Simulation summary

Calculations on a freestanding (011)-oriented ZrO2 thin film 5 cation layers thick, cut from the ferroelectric orthorhombic Pca2_1 phase (polar c axis, bare surfaces) with r2SCAN+rVV10 (remark: not checked against measurements; includes the effect of the field from its faces' net charge; it may have no barrier to the lower form; only metastable) yield an excess normal force per unit width per face along the 5.27 Å cell edge (positive in tension) of -0.39 N/m, an excess in-plane normal force per unit width per face perpendicular to the 5.27 Å cell edge (positive in tension) of 3.35 N/m and an excess shear stress per face along the 5.27 Å cell edge (absolute value) of 1.41 N/m.